Simulation summary

Calculations on barium zirconium iron oxide (Ba<sub>2</sub>ZrFeO<sub>6</sub>) (Fm-3m) (under 6 GPa pressure) with PBE yield a shortest Zr–neighbor distance in the first coordination shell of 2.089 Å and a d<sub>max</sub> from Zr to its first coordination shell of 2.089 Å. With SevenNet-0 (machine-learned potential), we obtain for intermetallic TiAgAl<sub>2</sub> (P4/mmm) a lowest optical phonon frequency at Γ (imaginary shown as negative) of 89.82 cm⁻¹. With LDA, we obtain for GeSi<sub>2</sub> (P3m1) a hole conductivity effective mass (directional harmonic mean) of 0.183 m_0. With PW91, we obtain for intermetallic TaW<sub>4</sub>Mo<sub>3</sub> (Cmmm) a density of states within about 0.2 eV of the Fermi energy of 0.474 states/eV per atom. With PBE+U, we obtain for cesium rubidium cobalt fluoride (Cs<sub>2</sub>RbCoF<sub>5</sub>) (P4/mbm) a maximum site-projected spin moment of 2.730 Bohr magnetons. Calculations on beta1-PdZn (uniaxial strain ε = -1% along [100]) with PBEsol yield a density of states within about 0.2 eV of the Fermi energy of 0.211 states/eV per atom, a mean Fermi speed of 11.04 10⁵ m/s, a strain energy of 0.798 meV per atom and a uniaxial stress σ (positive in tension) of -1.637 GPa. Calculations on TiTaGe2 (Pmm2) (+3.6% biaxial strain in the (001) plane, other dimensions held) with r2SCAN yield a density of states within about 0.2 eV of the Fermi energy of 0.449 states/eV per atom and a mean Fermi speed of 6.326 10⁵ m/s. With MS2, we obtain for a sheet of SnS2 a CBM depth below vacuum of 5.00 eV. With rVV10, we obtain for WRe3Se2Te6 (P3m1) a V/N of 25.5 Å³ per atom. With vdW-DF, we obtain for Ge<sub>3</sub>N<sub>3</sub>P<sub>5</sub>Sn<sub>3</sub> (P-6) a calculated band gap E<sub>g</sub> of 0.00 eV. With PET-OMAD-S (machine-learned potential), we obtain for titanium ruthenium nickel silicide (TiRuNi<sub>2</sub>Si<sub>8</sub>) (Cmmm) (under 16 GPa pressure) a V/N of 12.9 Å³ per atom. With PBE, we obtain for indium gallium arsenide (In<sub>2</sub>GaAs<sub>3</sub>) (Imm2) (biaxial ε<sub>∥</sub> = +2%, (001) plane) a lattice constant a of 4.352 Å, a lattice constant b of 13.06 Å, a lattice parameter c of 5.919 Å, a crystallographic density D<sub>x</sub> of 5.175 g/cm3, an average nearest-neighbor distance ⟨d<sub>NN</sub>⟩ of 2.576 Å and a shortest As–neighbor distance in the first coordination shell of 2.516 Å.